We ran HSE06 on r2SCAN geometries on the single Shockley stacking fault (1SSF) (1,3) on the (0001) plane of SiC (P6_3mc, no. 186) (4H polytype, stacking in Zhdanov notation, counted towards the silicon face) and found that its fault energy per unit area is 14.8 mJ/m².